Simulation summary

Crystal  Space group  Case  Method  Remark  Result
4H-SiC  P63mc  B on C's site next to Be on Si's site, 4H polytype, charge -2, spin 1/2, on the hexagonal site of Si and the quasi-cubic site of C, about Cs symmetry, nucleus: Si with 3 C at 1.89 to 1.91 Å and 1 B at 1.91 Å, 1.91 Å from the atom with the most spin  DD-PBE0 on HSE06 geometries  -  integrated spin magnetization in the atom's Voronoi volume 0.017 electrons
(CH)_Se in free-standing monolayer GaSe  -  -  rev-vdW-DF2  such values missed their lab check  donor level (+/0) above E_v -0.19 eV; donor level (+/0) below E_c 2.05 eV; (+1/0) transition level referenced to vacuum -6.20 eV; acceptor level (0/-) above E_v 0.51 eV; acceptor level (0/-) below E_c 1.35 eV; (0/-1) transition level referenced to vacuum -5.51 eV
the gas-phase protolysis GaClF2 + HCl → GaCl2F + HF  -  -  ωB97M-V//ωB97X-D3(BJ)  -  transmission coefficient κ (Eckart tunneling, highest TS, 100 °C) 1; transmission coefficient κ (Eckart tunneling, highest TS, 200 °C) 1; transmission coefficient κ (Eckart tunneling, highest TS, 300 °C) 1; transmission coefficient κ (Eckart tunneling, highest TS, 400 °C) 1
Pt2Al3 intermetallic  P-3m1  free-standing 0.65 nm diameter [10-10] nanowire, 15 atoms per repeat, as Al9Pt6, 300 K, current along the wire  PBEsol + non-self-consistent spin-orbit coupling on rescaled r2SCAN geometries  not checked against measurements; partly reconstructed from the ideal cut  G_ball 2.38 G₀; area-normalized ballistic conductance 0.565 ×10¹⁵ S/m²; ratio of ballistic conductance per cross-sectional area to that of the bulk 1.19; relative conductivity σ/σ_bulk (constant-τ approximation, same τ for both) 0.578